Computed values

DFT-PBEsol gives Lu2Si2O7 [C2/m, no. 12] a shortest interatomic distance of 1.631 Å.
DFT (LDA) gives the (10-11) surface of NiAl4 [R-3m] (7.3 Å film) (remark: doubtful: it includes the strain energy of another functional's geometry) an E_surf of 1.20 J/m^2.
As measured, GaN (P63mc) has an electronic permittivity of 5.35 (wurtzite, high-frequency) and a refractive index of 2.33 (hexagonal, at 1240 nm, at 1 eV). DFT-PBE predicts that GaN has a relative permittivity εr (electronic contribution, averaged over directions) of 6.025 and a long-wavelength index of refraction (isotropic average) of 2.454.
revTPSS predicts that the neutral H interstitial in orthorhombic CrB (24-site supercell, μ_Cr at the Cr-rich limit) (remark: doubtful: it includes the strain energy of another functional's geometry) has a defect formation energy of 1.23 eV.
PW91 predicts that GeSiO4(110) [C2221, no. 20] (14.9 Å thick layer) (remark: doubtful: it includes the strain energy of another functional's geometry) has an E_surf of 1.07 J/m^2.
DFT-HSE06 predicts that B3 TiC(110) (6.7 Å thick layer) has a calculated bandgap of 0.98 eV.
DFT-PBE gives a neutral N vacancy (site 2 of 8) in SiGe5N8 [Pm, no. 6] (calculated in a cell of 28 atoms) a calculated largest spacing between adjacent energy levels near the Fermi level of 0.980 eV and a calculated energy gap between occupied and unoccupied states of 0.136 eV.
DFT-PBEsol predicts that KN3 [C2/m, no. 12] (remark: doubtful) has an a-axis lattice constant of 7.206 Å.
DFT-PBEsol predicts that TaNbW2Mo2 [Amm2, no. 38] has a volume of 16.1 Å^3/atom.
optB88-vdW predicts that Ag2Cd(001) [Immm, no. 71] (18.0 Å thick layer) has a mean density of states in a window of roughly ±0.2 eV centred on EF of 0.309 states/eV per atom.
PBE+U+D3(BJ) gives Mg3Zn2HgO6 [C2] a calculated min. direct gap of 1.174 eV.
DFT-PBEsol predicts that Sb on the Ge site in a sheet of GeCrTe3 (1 out of 6) has a substitutional energy of 0.32 eV.
LDA (VWN) gives PtNiAl2(110) [Pmmm, no. 47] (10.6 Å thick layer) (remark: doubtful) a mean density of states in a window of roughly ±0.2 eV centred on EF of 0.419 states/eV per atom.
SevenNet-l3i5 (machine-learned potential) gives Mg8O7N [Fmmm, no. 69] (close dopant pair) a pair interaction energy E_int (negative values indicate attraction) of 0.231 eV.
RPBE predicts that HfNi2Si2(100) [I4/mmm, no. 139] (7.5 Å thick layer) (remark: doubtful: it includes the strain energy of another functional's geometry) has an E_surf of 2.05 J/m^2.
DFT (LDA) predicts that a neutral N vacancy in B2NP [R3m, no. 160] (28-atom supercell, referenced to the pure elements) (remark: doubtful) has a defect formation energy of 2.58 eV.